[r2SCAN meta-GGA] Li8Ba4Fe4Al4As11P [Cmm2]: density = 4.57 g/cm³, energy above competing phases = 12 meV/atom, cohesive energy = 3.62 eV/atom, states at Fermi level = 0.02 per eV per atom
[r2SCAN meta-GGA] Hf2TiO6 [P-1], no spin: density = 8.55 g/cm³, cohesive energy = 7.46 eV/atom
[r2SCAN meta-GGA] Li2La2Ge3 [Cmcm]: density = 5.56 g/cm³, energy above competing phases = -14 meV/atom, cohesive energy = 4.05 eV/atom, states at Fermi level = 0.16 per eV per atom
[r2SCAN meta-GGA] Sr7Sc6ZrO18 [R-3]: density = 4.50 g/cm³, energy above competing phases = 62 meV/atom, cohesive energy = 6.37 eV/atom